First-principles data

When Mo(CO)6 adsorbed on a full inhibitor layer of hexanethiol (bound by HexSH + OH* → C6H13S* + H2O; 4.5 per nm²), less one molecule per cell, on amorphous Al2O3 with 7.2×10¹⁴ OH/cm² (1.11 nm² cell, gas at 10 Pa) is calculated with transition-state theory on HSE06-D3(BJ)//r²SCAN+rVV10 (remark: not checked against measurements; one patch of a glass that a learned potential made; the slab has a lower form; with estimated vibrations), the log₁₀ of the equilibrium fractional surface coverage of the undissociated molecule at 250 °C, reactions excluded is -7.8. When dichlorodimethylsilane adsorbed on clean TiN(100) surface (1.16 nm² cell, gas at 10 Pa) is calculated with transition-state theory on optB88-vdW//r²SCAN+rVV10 (remark: not checked against measurements), the log₁₀ of the equilibrium fractional surface coverage of the undissociated molecule at 250 °C, reactions excluded is -0.8. We ran transition-state theory on ωB97M-V//r²SCAN+rVV10 on butyl(dimethylamino)dimethylsilane adsorbed on amorphous HfO2 with 6.7×10¹⁴ OH/cm² (1.19 nm² cell, gas at 10 Pa) (remark: not checked against measurements; crowded by its periodic images; one patch of a glass that a learned potential made) and found that its log₁₀ of the equilibrium fractional surface coverage of the undissociated molecule at 250 °C, reactions excluded is -1.9. We ran transition-state theory on rev-vdW-DF2//r²SCAN+rVV10 on Mo(CO)6 adsorbed on a full inhibitor layer of trimethoxy(propyl)silane (bound by Si(nPr)(OMe)3 → SiC5H13O2* + CH2O* + ½ H2; 2.0 per nm²), less one molecule per cell, on bare Mo(110) slab (1.54 nm² cell, gas at 10 Pa) (remark: not checked against measurements; the adsorbed molecule has taken so much charge that it has all but reacted; the inhibitors move aside, over an unknown barrier; with estimated vibrations) and found that its log₁₀ of the equilibrium fractional surface coverage of the undissociated molecule at 250 °C, reactions excluded is 0.0. When tetraisopropoxohafnium adsorbed on a full inhibitor layer of acetylacetone (enol) (bound by Hacac → C5H7O2* + ½ H2; 2.7 per nm²) on bare W(110) slab (1.48 nm² cell, gas at 10 Pa) is calculated with transition-state theory on r²SCAN+rVV10 (remark: not checked against measurements; with estimated vibrations), the log₁₀ of the equilibrium fractional surface coverage of the undissociated molecule at 250 °C, reactions excluded is -8.0. We ran transition-state theory on r²SCAN+rVV10 on (diisopropylamino)silane adsorbed on a full inhibitor layer of aniline (bound by aniline → C6H6N* + ½ H2; 1.9 per nm²), less one molecule per cell, on bare Ru(0001) slab (1.57 nm² cell, gas at 10 Pa) (remark: not checked against measurements; with estimated vibrations) and found that its log₁₀ of the equilibrium fractional surface coverage of the undissociated molecule at 250 °C, reactions excluded is 0.0. When H2 adsorbed on methylated amorphous SiO2 (a model of SiOCH), with 2.8 Si-CH3 and 1.4 OH per nm², carrying the product of O-H* + Ru(cymene)(chd) → O-Ru(cymene)(chd·H)* (1.45 nm² cell, gas at 10 Pa) is calculated with transition-state theory on r²SCAN+rVV10 (remark: not checked against measurements; one patch of a glass that a learned potential made; the slab may have a lower form), the log₁₀ of the equilibrium fractional surface coverage of the undissociated molecule at 250 °C, reactions excluded is -7.8. When (1,3-cyclohexadiene)(p-cymene)ruthenium adsorbed on Cu2O(100) model of the Cu native oxide, with 5.6 bridging OH sites per nm² (1.43 nm² cell, gas at 10 Pa) is calculated with transition-state theory on HSE06-D3(BJ)//r²SCAN+rVV10 (remark: not checked against measurements; crowded by its periodic images), the log₁₀ of the equilibrium fractional surface coverage of the undissociated molecule at 250 °C, reactions excluded is -1.3. When 3-hexyne adsorbed on AlN(0001), with NH2 on three in four of the top Al atoms and NH3 on the rest (1.00 nm² cell, gas at 10 Pa) is calculated with transition-state theory on optB88-vdW//r²SCAN+rVV10 (remark: not checked against measurements; the polar slab has an unscreened field), the log₁₀ of the equilibrium fractional surface coverage of the undissociated molecule at 250 °C, reactions excluded is -7.0. We ran transition-state theory on HSE06-D3(BJ)//r²SCAN+rVV10 on SiH3(NSi2H6) adsorbed on a-Si3N4 slab terminated by NH2 (4.3 nm⁻²) and NH (4.3 nm⁻²) (1.16 nm² cell, gas at 10 Pa) (remark: not checked against measurements; one patch of a glass that a learned potential made; the slab has a lower form) and found that its log₁₀ of the equilibrium fractional surface coverage of the undissociated molecule at 250 °C, reactions excluded is -5.4. When RuO4 adsorbed on a full inhibitor layer of 1-hexyne (bound by BuCCH → C6H9* + ½ H2; 6.1 per nm²) on bare Cu(111) slab (1.48 nm² cell, gas at 10 Pa) is calculated with transition-state theory on r²SCAN+rVV10 (remark: not checked against measurements; each molecule is taken to wait as the bound ion; it binds more strongly between the inhibitors; the adsorbed precursor is ionized, so this holds only at about one per cell; with estimated vibrations), the log₁₀ of the equilibrium fractional surface coverage of the undissociated molecule at 250 °C, reactions excluded is -1.7. We ran transition-state theory on r²SCAN+rVV10 on H2 adsorbed on a full inhibitor layer of butylphosphonic acid (bound by BuPO3H2 + OH* → PC4H10O3* + H2O; 3.4 per nm²) on amorphous TiO2 with 4.1 OH per nm² (1.46 nm² cell, gas at 10 Pa) (remark: this method missed its lab check on layers' densities and losses; one patch of a glass that a learned potential made) and found that its log₁₀ of the equilibrium fractional surface coverage of the undissociated molecule at 250 °C, reactions excluded is -6.9. When trichloro(cyclopentadienyl)hafnium adsorbed on bare C54-TiSi2(001) (1.57 nm² cell, gas at 10 Pa) is calculated with transition-state theory on r²SCAN+rVV10 (remark: not checked against measurements; includes a rearrangement of the surface; the slab has a lower form), the log₁₀ of the equilibrium fractional surface coverage of the undissociated molecule at 250 °C, reactions excluded is 0.0. When bis(ethylcyclopentadienyl)ruthenium adsorbed on a full inhibitor layer of butanethiol (bound by BuSH → C4H9S* + ½ H2; 6.1 per nm²), less one molecule per cell, on bare Co(0001) slab (1.47 nm² cell, gas at 10 Pa) is calculated with transition-state theory on optB88-vdW//r²SCAN+rVV10 (remark: not checked against measurements; with estimated vibrations), the log₁₀ of the equilibrium fractional surface coverage of the undissociated molecule at 250 °C, reactions excluded is -8.0. When HfCl4 adsorbed on a full inhibitor layer of 3-hexyne (bound by hexyne → C6H9* + ½ H2; 3.0 per nm²), less one molecule per cell, on bare Pt(111) slab (1.67 nm² cell, gas at 10 Pa) is calculated with transition-state theory on r²SCAN+rVV10 (remark: not checked against measurements; with estimated vibrations), the log₁₀ of the equilibrium fractional surface coverage of the undissociated molecule at 250 °C, reactions excluded is 0.0.